Within isotropic Eliashberg theory in PBEsol, tetragonal NbLiSiAs [P4/nmm] is found to have a superconducting temperature by isotropic Eliashberg theory of 0.3 K.

Within isotropic Eliashberg theory in PBEsol, tetragonal IrSrGe3 [I4mm] is found to have a superconducting temperature by isotropic Eliashberg theory of 0.2 K.

Within isotropic Eliashberg theory in PBEsol, rock-salt TiC is found to have a superconducting temperature by isotropic Eliashberg theory of 0.0 K. When TiC (Fm-3m) is measured, the superconducting temperature is 1.1 K (half of normal resistance lost).

Within isotropic Eliashberg theory in PBEsol, LaRu2Ga2B [P4/mmm] is found to have a superconducting temperature by isotropic Eliashberg theory of 0.0 K.

tetragonal Pb5AgNa [P4/mmm] was studied in isotropic Eliashberg theory in PBEsol, where its superconducting temperature by isotropic Eliashberg theory equals 0.7 K.

Within isotropic Eliashberg theory in r2SCAN, cubic InCu2 [Fd-3m] is found to have a superconducting temperature by isotropic Eliashberg theory of 0.0 K.

ScMoB4 [Immm] was studied in isotropic Eliashberg theory in r2SCAN, where its superconducting temperature by isotropic Eliashberg theory equals 1.5 K.

orthorhombic GaTc3Th2 [Cmcm] was studied in isotropic Eliashberg theory in r2SCAN, where its superconducting temperature by isotropic Eliashberg theory equals 6.3 K.

cubic Rh2HfLi [Fm-3m] was studied in isotropic Eliashberg theory in PBEsol, where its superconducting temperature by isotropic Eliashberg theory equals 0.0 K.

orthorhombic AcSiH [Cmcm] was studied in isotropic Eliashberg theory in PBEsol, where its superconducting temperature by isotropic Eliashberg theory equals 0.0 K.

trigonal Pb7K2 [P-3m1] was studied in isotropic Eliashberg theory in PBEsol, where its superconducting temperature by isotropic Eliashberg theory equals 3.1 K.

Within isotropic Eliashberg theory in PBEsol, tetragonal Rh2ReMo [P4/mmm] is found to have a superconducting temperature by isotropic Eliashberg theory of 4.2 K.

trigonal Re3B2 [P-3m1] was studied in isotropic Eliashberg theory in PBEsol, where its superconducting temperature by isotropic Eliashberg theory equals 4.9 K.

cubic AlOs [Pm-3m] was studied in isotropic Eliashberg theory in PBEsol, where its superconducting temperature by isotropic Eliashberg theory equals 0.5 K. Experiment gives it a superconducting temperature of 0.39 K.

hexagonal CuCaSi [P-6m2] was studied in isotropic Eliashberg theory in PBEsol, where its superconducting temperature by isotropic Eliashberg theory equals 2.2 K.

trigonal BeYBr [P-3m1] was studied in isotropic Eliashberg theory in PBEsol, where its superconducting temperature by isotropic Eliashberg theory equals 3.5 K.

half-Heusler SnCuMg was studied in isotropic Eliashberg theory in PBEsol, where its superconducting temperature by isotropic Eliashberg theory equals 0.0 K.

cubic TcTi [Pm-3m] was studied in isotropic Eliashberg theory in PBEsol, where its superconducting temperature by isotropic Eliashberg theory equals 0.5 K.

Within isotropic Eliashberg theory in PBEsol, cubic NaB6 [Pm-3m] is found to have a superconducting temperature by isotropic Eliashberg theory of 0.0 K.

HfBe2 [P63/mmc] was studied in isotropic Eliashberg theory in PBEsol, where its superconducting temperature by isotropic Eliashberg theory equals 0.0 K.

Ba2Mg [I4/mmm] was studied in isotropic Eliashberg theory in PBEsol, where its superconducting temperature by isotropic Eliashberg theory equals 0.2 K.

Within isotropic Eliashberg theory in PBEsol, tetragonal MgSr7 [P4/mmm] is found to have a superconducting temperature by isotropic Eliashberg theory of 0.0 K.

Within isotropic Eliashberg theory in PBEsol, TiTa2W [F-43m] is found to have a superconducting temperature by isotropic Eliashberg theory of 10.2 K.

Within isotropic Eliashberg theory in r2SCAN, orthorhombic MoNb2Ge [Ama2] is found to have a superconducting temperature by isotropic Eliashberg theory of 1.2 K.